First-principles data

Within r²SCAN-D4/SMD//B3LYP-D4, the aqueous cleavage of the Sn-O bond of Sn(CH3)(OH)2-OSn(OH)2CH3 (a cluster model of a tin-oxo resist) by HO2⁻ (keeping its O-O bond) (3 further explicit waters, etchant at 1 mol/L, a path on which the metal first binds the new group) (remark: this method missed its lab check; includes the metal's uptake of water; the metal may hold too few waters; forms with a further bridge, which can be much lower, were left out) is found to have a ΔG of the reactant complex vs. separated reactants (25 °C) of -62.4 kJ/mol, a first transition-state Gibbs energy referenced to infinitely separated reactants (tin–oxygen bond formation and 2 hydrogen transfers, 25 °C) of -44.5 kJ/mol, a relative free energy of the pre-cleavage intermediate carrying a new non-aqua ligand on the metal (25 °C, sum of isolated reactants set to zero) of -56.8 kJ/mol, a ΔG‡(TS2) with respect to the separated reactants for Sn–O bond scission at 25 °C of -38.3 kJ/mol and a free energy of the product complex with respect to the isolated reactants at 25 °C of -42.7 kJ/mol. Within ωB97M-V/C-PCM//B3LYP-D4, the aqueous oxidation of the Ge-Si bond of GeH2(SiH3)-SiH3 (a cluster model of SiGe) by HO2⁻ (4 further explicit waters, etchant at 1 mol/L, multistep oxidation) (remark: this method missed its lab check) is found to have a ΔG of the reactant complex vs. separated reactants (25 °C) of 24.7 kJ/mol, a G_rel of the 1st TS (forming Si–O bond, 25 °C, zero at separated reactants) of 31.1 kJ/mol, a free energy of INT1 (bond still intact) relative to isolated reactants at 25 °C of 11.1 kJ/mol, a ΔG‡(TS2) with respect to the separated reactants for Ge–Si bond scission at 25 °C of 36.7 kJ/mol, a ΔG of IM2 relative to isolated reactants at 25 °C (bond broken, vacated site empty) of 4.5 kJ/mol and a Gibbs energy of the third transition state relative to the separated reactants (Ge-O forms, O-O breaks and H transfer, 25 °C) of 33.8 kJ/mol. aqueous Si-O scission with HF₂⁻ as the etching species (Si(OH)₂F-OSi(OH)₃ cluster for SiO₂) (6 further explicit waters, etchant at 1 mol/L, associative path) was studied in r²SCAN-D4/SMD//B3LYP-D4 (remark: this method missed its lab check), where its ΔG of the reactant complex vs. separated reactants (25 °C) equals -22.6 kJ/mol, its free energy of TS1 (Si–F formation with H transfer) relative to the isolated reactants at 25 °C equals 20.5 kJ/mol, its free energy of the adduct intermediate relative to the isolated reactants at 25 °C equals -6.5 kJ/mol, its ΔG(separated reactants → TS2) for Si–O bond cleavage with transfer of hydrogen at 25 °C equals 19.1 kJ/mol and its free energy of the product complex with respect to the isolated reactants at 25 °C equals -20.7 kJ/mol. Within r²SCAN-D4/SMD//B3LYP-D4, the reaction of H₃O⁺(aq) with the low-k SiOCH model cluster Si(CH₃)₃-OH that hydrolyzes the Si–O bond (3 further explicit waters, etchant at 1 mol/L, direct path with no adduct) (remark: this method missed its lab check; probably too high, as the hydronium must stay beside the bond) is found to have a ΔG of the reactant complex vs. separated reactants (25 °C) of 25.9 kJ/mol and a Gibbs energy of the transition state relative to the separated reactants (Si-O forms and Si-O breaks, 25 °C) of 74.0 kJ/mol. Within r²SCAN-D4/SMD//B3LYP-D4, aqueous Ge-Si scission with HF₂⁻ as the etching species (Ge(OH)F₂-SiH₃ cluster for SiGe) (3 further explicit waters, etchant at 1 mol/L, associative path) (remark: this method missed its lab check) is found to have a ΔG of the reactant complex vs. separated reactants (25 °C) of 13.6 kJ/mol, a G(first intermediate, adduct) − G(separated reactants) at 25 °C of -10.2 kJ/mol, a Gibbs free energy of the second intermediate (adduct) relative to the separated reactants at 25 °C of 21.7 kJ/mol, a relative Gibbs energy of TS3 (Ge-Si scission and H transfer, 25 °C, separated reactants = 0) of 119.6 kJ/mol and a free energy of the product complex with respect to the isolated reactants at 25 °C of -33.8 kJ/mol. the breaking of the Si-O bond of Si(OH)F₂-OH with HF as the aqueous etchant (3 further explicit waters, etchant at 1 mol/L, associative path) was studied in r²SCAN-D4/SMD//B3LYP-D4 (remark: this method missed its lab check), where its ΔG of the reactant complex vs. separated reactants (25 °C) equals 9.1 kJ/mol, its G(first intermediate, adduct) − G(separated reactants) at 25 °C equals 5.5 kJ/mol, its Gibbs free energy of the second intermediate (adduct) relative to the separated reactants at 25 °C equals 6.7 kJ/mol and its free energy of the product complex with respect to the isolated reactants at 25 °C equals 9.5 kJ/mol. the aqueous cleavage of the Si-O bond of Si(OH)3-OPO(OH)2 (a cluster model of phosphosilicate glass) by water (helped by NH3) (3 further explicit waters, etchant at 1 mol/L, associative path) was studied in ωB97M-V/SMD//B3LYP-D4 (remark: this method missed its lab check), where its ΔG of the reactant complex vs. separated reactants (25 °C) equals -60.1 kJ/mol, its free energy of TS1 (Si–O formation with H transfer) relative to the isolated reactants at 25 °C equals -9.8 kJ/mol, its free energy of the adduct intermediate relative to the isolated reactants at 25 °C equals -18.1 kJ/mol and its free energy of the product complex with respect to the isolated reactants at 25 °C equals -55.9 kJ/mol. Within PBE0-D3(BJ)/SMD//B3LYP-D4, hydrolytic W–N bond scission by H2O in aqueous solution (oxidised tungsten nitride surface modelled as a WO₂(OH)-NHWO₂OH cluster) (3 further explicit waters, in pure water, hydrolysis) (remark: this method missed its lab check; includes the metal's uptake of water; the metal may hold too few waters; forms with a further bridge, which can be much lower, were left out) is found to have a ΔG of the reactant complex vs. separated reactants (25 °C) of -36.2 kJ/mol, a Gibbs free energy of activation for W–N bond cleavage at 25 °C relative to the separated reactants of -13.4 kJ/mol and a free energy of the product complex with respect to the isolated reactants at 25 °C of -98.0 kJ/mol. the reaction of H₃O⁺(aq) with the low-k SiOCH model cluster Si(CH₃)(OH)₂-CH₃ that hydrolyzes the Si–C bond (3 further explicit waters, etchant at 1 mol/L, dissociative path) was studied in LC-ωPBE-D3(BJ)/SMD//B3LYP-D4 (remark: this method missed its lab check; probably too high, as the hydronium must stay beside the bond), where its ΔG of the reactant complex vs. separated reactants (25 °C) equals 31.0 kJ/mol, its Gibbs energy of the first transition state relative to the separated reactants (Si-C breaks and H transfer, 25 °C) equals 165.0 kJ/mol, its ΔG of INT relative to isolated reactants at 25 °C (bond broken, vacated site empty) equals 118.8 kJ/mol and its free energy of the product complex with respect to the isolated reactants at 25 °C equals -46.1 kJ/mol. Si-Si scission by HF₂⁻(aq) (Si model cluster: Si(SiH₃)F₂-SiH₃) (1 further explicit water, etchant at 1 mol/L, associative path) was studied in r²SCAN-D4/SMD//B3LYP-D4 (remark: this method missed its lab check; with so few waters the separated reactants lie too high, so the etchant seems too reactive), where its ΔG of the reactant complex vs. separated reactants (25 °C) equals 27.4 kJ/mol, its G(first intermediate, adduct) − G(separated reactants) at 25 °C equals -3.2 kJ/mol, its relative Gibbs energy of TS2 (Si-Si cleavage, 25 °C, separated reactants = 0) equals 50.9 kJ/mol, its relative Gibbs energy ΔG of INT2 (bond cleaved, incoming group bound to the central atom, 25 °C, separated reactants as zero) equals 45.5 kJ/mol and its free energy of the product complex with respect to the isolated reactants at 25 °C equals -139.5 kJ/mol. Within PBE0-D3(BJ)/SMD//B3LYP-D4, the Si-N bond-breaking reaction in wet etching of silicon nitride by aqueous H₃PO₄ plus H₃O⁺ (cluster model Si(NHSiH₃)₃-NH₂) (3 further explicit waters, etchant at 1 mol/L, its parts already together, associative path) (remark: this method missed its lab check) is found to have a ΔG of the reactant complex vs. separated reactants (25 °C) of -15.3 kJ/mol, a G_rel of the 1st TS (forming Si–O bond, 25 °C, zero at separated reactants) of -5.5 kJ/mol, a G(first intermediate, adduct) − G(separated reactants) at 25 °C of -22.8 kJ/mol, a relative free energy of the second transition structure (H transfer) at 25 °C, with the sum of the isolated reactants set to zero of -26.6 kJ/mol, a Gibbs free energy of the second intermediate (adduct) relative to the separated reactants at 25 °C of -45.9 kJ/mol and a Gibbs free energy of TS3 (Si-N bond cleavage) relative to the separated reactants at 25 °C of -28.3 kJ/mol. Ge-Ge bond oxidation by HO₂⁻ in water (Ge cluster model Ge(OH)F₂-GeH₃) (3 further explicit waters, etchant at 1 mol/L, multistep oxidation) was studied in LC-ωPBE-D3(BJ)/SMD//B3LYP-D4 (remark: this method missed its lab check), where its ΔG of the reactant complex vs. separated reactants (25 °C) equals -9.5 kJ/mol, its Gibbs free energy change from the isolated reactants to the first transition state, where the germanium–oxygen bond forms and the germanium–germanium bond breaks, at 25 °C equals 26.6 kJ/mol, its ΔG of INT relative to isolated reactants at 25 °C (bond broken, vacated site empty) equals -9.5 kJ/mol, its Gibbs energy of the second transition state relative to the separated reactants (Ge-O forms and O-O breaks, 25 °C) equals 91.8 kJ/mol and its free energy of the product complex with respect to the isolated reactants at 25 °C equals -421.4 kJ/mol. the aqueous cleavage of the Si-Si bond of SiH(OSiH3)(SiH3)-SiH3 (a cluster model of silicon's native oxide) by water (helped by H3PO4) (3 further explicit waters, etchant at 1 mol/L, associative path) was studied in PBE0-D3(BJ)/SMD//B3LYP-D4 (remark: this method missed its lab check), where its ΔG of the reactant complex vs. separated reactants (25 °C) equals 21.7 kJ/mol, its free energy of TS1 (Si–O formation with H transfer) relative to the isolated reactants at 25 °C equals 108.2 kJ/mol, its G(first intermediate, adduct) − G(separated reactants) at 25 °C equals 93.6 kJ/mol, its relative Gibbs energy of TS2 (Si-Si cleavage, 25 °C, separated reactants = 0) equals 122.2 kJ/mol, its relative Gibbs energy ΔG of INT2 (bond cleaved, incoming group bound to the central atom, 25 °C, separated reactants as zero) equals 86.4 kJ/mol and its free energy of the product complex with respect to the isolated reactants at 25 °C equals -58.3 kJ/mol. the Si-Si bond of Si(OH)-Si at a corner of an H-terminated ten-atom silicon cluster (a (111) surface model), oxidized by H₂O₂ in the presence of HF in water (3 further explicit waters, etchant at 1 mol/L, its parts already together, multistep oxidation) was studied in ωB97M-V/SMD//B3LYP-D4 (remark: this method missed its lab check), where its ΔG of the reactant complex vs. separated reactants (25 °C) equals 20.7 kJ/mol, its first transition-state Gibbs energy referenced to infinitely separated reactants (silicon–oxygen bond formation and 3 hydrogen transfers, 25 °C) equals 98.5 kJ/mol, its free energy of the adduct intermediate relative to the isolated reactants at 25 °C equals 88.9 kJ/mol, its ΔG(TS2) vs. separated reactants (Si–O forming, Si–Si and O–O breaking, 3 H transfers, 25 °C) equals 103.3 kJ/mol and its free energy of the product complex with respect to the isolated reactants at 25 °C equals -485.8 kJ/mol. the aqueous cleavage of the Si-H bond of Si(OH)-H on an edge of a ten-atom cage cut from silicon and capped with H, as on a (100) face (a cluster model of silicon) by OH⁻ with N(CH3)4⁺ (3 further explicit waters, etchant at 1 mol/L, its parts already together, associative path) was studied in r²SCAN-D4/SMD//B3LYP-D4 (remark: this method missed its lab check), where its ΔG of the reactant complex vs. separated reactants (25 °C) equals -25.5 kJ/mol, its G_rel of the 1st TS (forming Si–O bond, 25 °C, zero at separated reactants) equals 25.0 kJ/mol, its free energy of the adduct intermediate relative to the isolated reactants at 25 °C equals -0.3 kJ/mol, its Gibbs free energy of TS2 (Si–H bond cleavage with H transfer) relative to the separated reactants at 25 °C equals 32.1 kJ/mol and its free energy of the product complex with respect to the isolated reactants at 25 °C equals -100.2 kJ/mol. Within ωB97M-V/SMD//B3LYP-D4, the reaction in water in which H₂O₂, acting with HCl, oxidizes the Ge–Si bond of GeH₂(OH)-SiH₃ (a molecular model of SiGe) (3 further explicit waters, etchant at 1 mol/L, its parts already together, multistep oxidation) (remark: this method missed its lab check) is found to have a ΔG of the reactant complex vs. separated reactants (25 °C) of 7.0 kJ/mol, a free energy of INT1 (bond still intact) relative to isolated reactants at 25 °C of 60.5 kJ/mol, a ΔG of IM2 relative to isolated reactants at 25 °C (bond broken, vacated site empty) of 51.4 kJ/mol, a Gibbs energy of the third transition state relative to the separated reactants (Ge-O forms, O-O breaks and H transfer, 25 °C) of 87.2 kJ/mol and a free energy of the product complex with respect to the isolated reactants at 25 °C of -446.2 kJ/mol.